r²SCAN+rVV10 run on Tl2SrNb2O7 in C2/m finished: field gradient Vzz (Nb) = -8.23 ×10²¹ V/m², field gradient's asymmetry (Nb) = 0.15, quadrupole coupling size (Nb) = 63.7 MHz, highest NQR line (Nb) = 10.6 MHz
r²SCAN+SOC run on monoclinic PbP₂O₆ in P2₁/c finished: valence spin splitting = 0.00 meV, valence spin splitting coefficient α = 0.00 eV Å, conduction spin splitting = 0.00 meV, conduction spin splitting coefficient α = 0.00 eV Å
r²SCAN+rVV10 run on CaSnI4 in C2/m finished: nearest neighbours (Ca–I) = 3.13 Å, nearest neighbours (Sn–I) = 3.18 Å
r²SCAN+rVV10 run on monoclinic C₁₈H₁₀Br₂N₂O₂S in C2/c finished: electrons per atom (filled shells, N 2p) = 3.5, band centre from the valence band top (filled shells, N 2p) = -3.23 eV, electrons per atom (filled shells, S 3p) = 1.7, band centre from the valence band top (filled shells, S 3p) = -7.23 eV, electrons per atom (filled shells, Br 4p) = 5.0, band centre from the valence band top (filled shells, Br 4p) = -2.20 eV
r²SCAN+U run on rhombohedral VIn₃O₆ in R3̄ finished: mean Bader charge (In) = 1.96 e, mean Bader charge (V) = 1.97 e, mean Bader charge (O) = -1.31 e
DFT (r2SCAN) run on rhombohedral GaIn₂Pd₄Ca in R3̄m finished: electrons per atom (filled shells, Ga 4s) = 1.1, band centre from the Fermi level (filled shells, Ga 4s) = -7.29 eV, electrons per atom (filled shells, Ga 4p) = 2.1, band centre from the Fermi level (filled shells, Ga 4p) = -4.00 eV
DFT (r2SCAN) run on Ba4Sr4Ca5 in I4/m finished: elastic constant (C11) = 19.9 GPa, elastic constant (C12) = 6.0 GPa, elastic constant (C13) = 9.7 GPa, elastic constant (C33) = 18.0 GPa, elastic constant (C44) = 11.2 GPa, elastic constant (C66) = 1.2 GPa
DFT (r2SCAN) run on monoclinic W₂Zr₄C₃P₃ in C2/c finished: energy of formation = -0.91 eV/atom